First-principles data

* Ag4F10Pu (No. 87): r2SCAN+U silver 4d occupation number per atom 9.6, barycentre of the filled part of the Ag 4d band referenced to the Fermi energy -1.74 eV, plutonium 6d occupation number per atom 1.1, barycentre of the filled part of the Pu 6d band referenced to the Fermi energy -4.86 eV, plutonium 5f occupation number per atom 4.6, barycentre of the filled part of the Pu 5f band referenced to the Fermi energy -1.94 eV
* SnN2S2 (C2/m): r2SCAN+rVV10 electric field gradient Vzz at Sn 0.85 ×10²¹ V/m², (Vxx − Vyy)/Vzz at the Sn site 0.05, electric field gradient Vzz at N -11.5 ×10²¹ V/m², (Vxx − Vyy)/Vzz at the N site 0.01, magnitude of e²qQ/h at the N site 5.66 MHz, highest N NQR frequency 4.25 MHz
* CdCs4O12U3 (No. 229): r2SCAN cesium 5p occupation number per atom 5.9, band center ε_5p − E_VBM of occupied Cs states -6.07 eV, cadmium 4d occupation number per atom 10, band center ε_4d − E_VBM of occupied Cd states -7.20 eV, uranium 6d occupation number per atom 1.7, band center ε_6d − E_VBM of occupied U states -3.04 eV
* Au2Al2Sn (I4/mmm): r2SCAN enthalpy of formation -0.22 eV per atom